First-principles data

DFT-LDA run on (100) Ag7Cu2 surface in C2/m, film 17.3 angstroms in thickness (remark: doubtful: it includes the strain energy of another functional's geometry) finished: surface energy = 1.53 J m⁻²
r2SCAN+rVV10 run on Hf5Fe4Pd in P4/mmm, (101) surface, 12.1 Å film (remark: doubtful: it includes the strain energy of another functional's geometry) finished: surface energy = 3.04 J m⁻²